Simulation summary

Hf2RhNiCu2Al2 (P-4m2), neutral Hf-on-Rh antisite defect, pure-element reservoirs, 32-atom supercell / PET-OMat-S (machine-learned potential) / formation energy: 3.5 eV
Cu2CrS4 (I-42m) / rVV10 / volume: 20 Å³/atom
A15 Nb3Sn (Pm-3n) / OFR2 / density of states within about 0.4 eV of the Fermi level: 1.172 states/eV per atom
Sc3Ru3Ge2Si (P-62m), (10-10) face, d_slab = 6.0 Å / SevenNet-0 (machine-learned potential) / surface energy: 1.7 J/m2
U3Ga5 (Cmmm), Ge substituting for Ga (site 2 of 3), 5% Ge / DFT-PBEsol / density of states within about 0.4 eV of the Fermi level: 1.556 states/eV per atom
Pb4Sn3Se7 (C2/m), Sb substituting for Pb (site 2 of 2), substituted fraction x = 1/12 / DFT-r2SCAN (remark: doubtful: the cells may differ in a second way, such as a distortion that only some of them made, so their differences needn't come from the stated change) / lattice constant a: 7.460 Å / lattice constant b: 4.264 Å / lattice constant c: 25.34 Å / mean distance from the doped site to its 6 nearest neighbours: 2.980 Å / change in volume per atom: 0.302 %
PdCu5Zn6 (Cmmm), neutral C interstitial, cell size N_atoms = 36 / DFT-HSE06 / density of states within about 0.4 eV of the Fermi level: 0.221 states/eV per atom
Ca2CuF8 (C2/m), (100) face, d_slab = 8.9 Å / DFT-PBEsol / ionization potential: 7.4 eV